Formula, Symmetry, Theory, Remark, ΔE_f [eV per atom]
NaFeF3, Pnma, DFT-PBEsol, -, -2.19
Fr₂Na₃I₅, C2/m, DFT-HSE06, doubtful: it includes the strain energy of another functional's geometry, -1.54